Simulation summary

At the DFT (r2SCAN) level, a Re atom occupying a Si lattice site in 4H-SiC (4H structure, charge state -1, at the silicon site coordinated by 4 carbon atoms at 1.89 to 1.90 Å) (remark: such values missed their lab check) shows an initial-state C 1s binding-energy shift from the perfect crystal (one atom 2.0 Å from the defect's centre, the lower in value of 2 sorts there) of -0.73 eV and an initial-state C 1s binding-energy shift from the perfect crystal (mean over 3 atoms 2.0 Å from the defect's centre, the higher in value of 2 sorts there) of -0.49 eV.